Calculated properties

Compound, System, Method, Remark, Mo 3d5/2 core-level binding energy relative to EF (calibrated against one experimental peak) [eV], ΔEB(Mo 3d5/2) relative to the substrate line [eV]
clean Mo(110), "surface Mo atom (bonded to 10 Mo, and to N of the adsorbate; 0.1 Å above the adsorbate-free surface's top heavy atom; one of 2 alike) beside the adsorbed product of the step SiH3(NiPr2) → SiH3* + NiPr2*, surface concentration Γ = 0.89 nm⁻²", PBEsol ΔSCF on r²SCAN+rVV10 geometries, "its lab check passed, but had no case like this; the product may have lower forms", 227.79, -0.10